First-principles data

| Formula | System | Functional | Shortest bond from adsorbate Al to surface Si [Å] | Shortest bond from adsorbate C to surface Si [Å] |
|---|---|---|---|---|
| AlMe3 adsorbed on bare Si(100), with buckled dimers (p(2×2)) | coverage 0.85 per nm², reacted: split into AlC2H6 (on Si) and CH3 (on Si), 1 Al-C bond opened | r2SCAN+rVV10 | 2.58 | 1.89 |